Simulation summary

Compound  System  Method  Remark  ETS − E(gas-phase reactant) [eV]
reaction Ru(chd)(CO)3* → Ru(CO)3* + chd* on Ru(10-15) precovered with 5.9 NH per nm²  1.69 nm² cell, chd: 1,3-cyclohexadiene  optB88-vdW//rev-vdW-DF2  the same calculation in rev-vdW-DF2 missed its lab check on clean surfaces' barriers; the layer rearranges into a higher form than its reference, and a lower one may exist; the search may have missed a lower arrangement of the layer; DFT didn't follow the whole path  -1.28
surface reaction HCOOH(ads) → COOH(ads) + H(ads) on Cp-covered Rh(211) (1.7 Cp nm⁻²)  cell cross-section 1.78 nm^2  rev-vdW-DF2  this method missed its lab check on clean surfaces' barriers; the barrier may be too high, as the path starts above the reactants' lowest state; the layer rearranges into a higher form than its reference, and a lower one may exist; the search may have missed a lower arrangement of the layer; any barrier to entering the layer is left out; the saddle is mainly another motion than the bond's breaking  -0.55
elementary step CH3CH(CH3)OH* → CH3C(CH3)OH* + H* on EtCp-covered Ir(111) (1.9 EtCp nm⁻²)  cell cross-section 1.61 nm^2  optB88-vdW//rev-vdW-DF2  the same calculation in rev-vdW-DF2 missed its lab check on clean surfaces' barriers; any barrier to entering the layer is left out  0.05
surface reaction HCOOH_ads → COOH_ads + H_ads on Mo(110) with 2.7 × 10¹⁴ cm⁻² of preadsorbed N(CH3)2  cell cross-section 1.12 nm^2  RPBE//rev-vdW-DF2  any barrier to entering the layer is left out  -0.22
reaction SiH2I2* → SiHI2* + H* on Si-terminated MnP-type RhSi(011) (axes b < a < c) precovered with 10.1 F per nm²  cell cross-section 1.58 nm^2  rev-vdW-DF2  this method missed its lab check on clean surfaces' barriers; the layer has a lower arrangement that the search missed; the barrier may be too high, as the path starts above the reactants' lowest state; the surface itself rearranges; counts from the reactant's rearranged layer; the top may be too high, as its layer is in a higher form than the reactant's; may include a further rebuilding of the surface  0.87